We ran rev-vdW-DF2 on a single Rh adatom on bare C54-TiSi2(001) (remark: the same calculation in r2SCAN+rVV10 missed its lab check on metal adatoms; the adatom is metastable, as it's lower once it enters or rearranges the surface; the thin slab distorts; the surface is metastable, as it has a lower form) and found that its adsorption energy relative to the free atom (negative = bound) is -6.639 eV.
When a single copper adatom on Mo(110) whose surface layer is a quarter Cr is calculated with PBEsol (remark: the same calculation in r2SCAN+rVV10 missed its lab check on metal adatoms; the added element's arrangement is assumed), the adsorption energy relative to the free atom (negative = bound) is -3.869 eV.
When an isolated Fe atom on a single MoS$_{2}$ layer is calculated with rev-vdW-DF2 (remark: the same calculation in r2SCAN+rVV10 missed its lab check on metal adatoms), the adsorption energy relative to the free atom (negative = bound) is -2.283 eV.
When a H adatom on Cu(100) is calculated with RPBE (remark: not checked against measurements), the adsorption energy relative to the free atom (negative = bound) is -2.277 eV.
When a single Ta atom adsorbed on TiN(111) with a complete O overlayer at the bulk-continuation N sites is calculated with RPBE (remark: the same calculation in r2SCAN+rVV10 missed its lab check on metal adatoms; an idealized termination), the adsorption energy relative to the free atom (negative = bound) is -5.280 eV.
When a homoepitaxial Nb adatom on Nb(110) is calculated with PBEsol (remark: the same calculation in r2SCAN+rVV10 missed its lab check on metal adatoms; functionals disagree on its spin), the adsorption energy relative to the free atom (negative = bound) is -6.141 eV.
When a single copper adatom on Co(0001) whose surface layer is a quarter Bi is calculated with r2SCAN+rVV10 (remark: this method missed its lab check on metal adatoms; the adatom is metastable, as it's lower once it enters or rearranges the surface; the added element's arrangement is assumed), the adsorption energy relative to the free atom (negative = bound) is -3.020 eV.
We ran PBEsol on a single W adatom on Ru(0001) (remark: the same calculation in r2SCAN+rVV10 missed its lab check on metal adatoms) and found that its adsorption energy relative to the free atom (negative = bound) is -7.658 eV.
When a single Ru adatom on a single pseudomorphic layer of Ti on Ta(110) is calculated with PBEsol (remark: the same calculation in r2SCAN+rVV10 missed its lab check on metal adatoms; the added element's arrangement is assumed), the adsorption energy relative to the free atom (negative = bound) is -7.669 eV.
We ran RPBE on a single Mo adatom on a single pseudomorphic layer of Pt on W(110) (remark: the same calculation in r2SCAN+rVV10 missed its lab check on metal adatoms; functionals disagree on its spin; the added element's arrangement is assumed) and found that its adsorption energy relative to the free atom (negative = bound) is -2.984 eV.
When a single W adatom on clean GaN(10$\bar{1}$0) is calculated with HSE06+D3(BJ)//r2SCAN+rVV10 (remark: the same calculation in r2SCAN+rVV10 missed its lab check on metal adatoms; the adatom is metastable, as it's lower once it enters or rearranges the surface; functionals disagree on its spin), the adsorption energy relative to the free atom (negative = bound) is -4.079 eV.
When a single N adatom on clean ZrN(100) is calculated with RPBE (remark: not checked against measurements; the program warned about an electronic state), the adsorption energy relative to the free atom (negative = bound) is -4.163 eV.
When a single Ir adatom on Ir(111) with Pb in a quarter of its top layer is calculated with RPBE (remark: the same calculation in r2SCAN+rVV10 missed its lab check on metal adatoms; the adatom is metastable, as it's lower once it enters or rearranges the surface; the added element's arrangement is assumed), the adsorption energy relative to the free atom (negative = bound) is -4.717 eV.
We ran r2SCAN+rVV10 on an isolated Ir adatom on Rh(111) under 3% biaxial compressive strain (remark: this method missed its lab check on metal adatoms; the program warned about an electronic state; functionals disagree on its spin; the slab's magnetism may be an artefact) and found that its adsorption energy relative to the free atom (negative = bound) is -5.051 eV.
We ran RPBE on an Al adatom on Ag(111) (remark: the same calculation in r2SCAN+rVV10 missed its lab check on metal adatoms) and found that its adsorption energy relative to the free atom (negative = bound) is -2.029 eV.
When a single Cu adatom on bare NiAl(110) is calculated with RPBE (remark: the same calculation in r2SCAN+rVV10 missed its lab check on metal adatoms), the adsorption energy relative to the free atom (negative = bound) is -2.587 eV.
When a single Ir adatom on 4H-SiC(0001), with one H on each top Si atom is calculated with HSE06+D3(BJ)//r2SCAN+rVV10 (remark: the same calculation in r2SCAN+rVV10 missed its lab check on metal adatoms; the adatom is metastable, as it's lower once it enters or rearranges the surface; it has partly or wholly broken a bond of the surface), the adsorption energy relative to the free atom (negative = bound) is -4.144 eV.
When one Ir adatom on Si(111):H (one H on each surface Si) is calculated with r2SCAN+rVV10 (remark: this method missed its lab check on metal adatoms; it lies within the top layers, so is no ordinary adatom; may depend on the cell and k-mesh), the adsorption energy relative to the free atom (negative = bound) is -5.586 eV.
We ran r2SCAN+rVV10 on a Mn adatom on Ni(111) (remark: this method missed its lab check on metal adatoms) and found that its adsorption energy relative to the free atom (negative = bound) is -3.436 eV.
We ran r2SCAN+rVV10 on Si/1T-HfS$_{2}$ monolayer (single adatom) (remark: not checked against measurements; may depend on the cell and k-mesh) and found that its adsorption energy relative to the free atom (negative = bound) is -2.319 eV.
When a single Ru adatom on clean RuAl(110) is calculated with r2SCAN+rVV10 (remark: this method missed its lab check on metal adatoms; functionals disagree on its spin; the slab's magnetism may be an artefact), the adsorption energy relative to the free atom (negative = bound) is -5.092 eV.